Calculated properties

compound & space group & system & theory & remark & result \\
\hline
orthorhombic V₃NiPt & Cmcm & - & SOGGA & doubtful: the cell and its end members may not have kept one structure & energy of mixing ΔE_mix (reference states: V₃Ni₂ and V₃Pt₂, both in space group I4/mmm) -21.16 meV/atom \\
TiMo₂Al₂ & - & (100)-oriented film, around 10 Å in thickness, indices relative to the ordered structure's axes, outermost Al exchanged for Co & optB88-vdW & - & density of electronic states g(E) within roughly 0.2 eV on either side of the Fermi level 1.013 states/eV per atom; near-E_F spin polarization -13.96 %; largest single-site spin moment (m_max) 1.075 μB \\
tetragonal NiZrP₂ & P4/nmm & (100) surface, thickness t = 5.4 Å & GGA-PBEsol & - & theoretical electronic band gap 0.00 eV \\
trigonal Ba₄Ir₂O₉ & P3̄m1 & - & HSE & - & density of electronic states g(E) within roughly 0.4 eV on either side of the Fermi level 0.165 states/eV per atom; near-E_F spin polarization -99.99 %; largest single-site spin moment (m_max) 0.981 μB \\
monoclinic Ag₂BrCl₃ & Pm & two-dimensional structure, 1-layer slab & PET-OMat-S (machine-learned potential) & doubtful: it includes the strain energy of another functional's geometry & E_form -0.49 eV/atom \\
rhombohedral Pd₃Pt₃Pb₁₄ & R3m & - & PET-OMAD-S (machine-learned potential) & - & average volume per atom 24.7 Å^3/atom \\
Ga4NP2As & Pmm2 & neutral Ga vacancy (next to 4 P), 32-atom cell, from the pure elements & GGA-PBEsol & - & defect formation energy 3.66 eV \\
CoTeBr & Pmmn & neutral Te-on-Co antisite, 24-atom cell, from the pure elements & SevenNet-l3i5 (machine-learned potential) & doubtful: it includes the strain energy of another functional's geometry & defect formation energy 0.48 eV \\
CaB2N4H16 & C2/m & neutral B-on-N antisite, 69-atom cell & LDA & - & theoretical largest eigenvalue gap in the neighborhood of the Fermi level 4.254 eV; theoretical energy gap between occupied and unoccupied states 4.254 eV \\
magnetite (Fe3O4) & Fd-3m & Zr substituting for Fe (4-fold site), 1 in 12 & AM05 & doubtful: it includes the strain energy of another functional's geometry & substitution energy E_sub -6.21 eV \\
orthorhombic Hf₂TaRh₃Zn₆ & Cmm2 & - & LDA & - & density of electronic states g(E) within roughly 0.4 eV on either side of the Fermi level 0.538 states/eV per atom \\
tetragonal Li₄Cd₄TiAg & P4/m & - & LDA & - & density of electronic states g(E) within roughly 0.4 eV on either side of the Fermi level 0.573 states/eV per atom \\
tetragonal ScAlN₂ & P4mm & V_Al⁰ (site 1 of 3), 48-atom simulation cell & r²SCAN+D3(BJ)-ATM & doubtful: the moment doesn't fit the electron count, so bands are partly filled on this k-mesh & theoretical largest eigenvalue gap in the neighborhood of the Fermi level 0.716 eV; theoretical energy gap between occupied and unoccupied states 0.000 eV \\
Ti3Ir2Pt & P4/mmm & (101) surface, 11.1 Å film & GGA-PBEsol & - & density of electronic states g(E) within roughly 0.2 eV on either side of the Fermi level 0.980 states/eV per atom \\
tetragonal LaRh₂Si₂ & I4/mmm & (100) surface, thickness t = 6.1 Å & PBEsol+DMFT & - & long-time d-shell moment in the paramagnet (maximum over sites) 0.057 μB; largest instantaneous d-electron local moment 1.182 μB; quasiparticle mass renormalization 1.050 \\
tetragonal SrAg₂Al₂ & I4/mmm & (100) surface, thickness t = 6.5 Å & r²SCAN & - & average nearest-neighbor distance ⟨d_NN⟩ 2.724 Å; separation of the film's two opposite outermost atomic planes 4.290 Å; shortest interatomic distance 2.524 Å \\